vdW-DF2 gives a neutral interstitial C atom in tetragonal Ca<sub>2</sub>Cu<sub>4</sub>ZnGe<sub>3</sub> in #115 (30-atom host supercell) a mean density of states in a window of roughly ±0.4 eV centred on E<sub>F</sub> of 0.377 states/eV per atom.
r2SCAN+SOC gives Ta5W2 in R-3m a mean density of states in a window of roughly ±0.4 eV centred on E<sub>F</sub> of 0.914 states/eV per atom.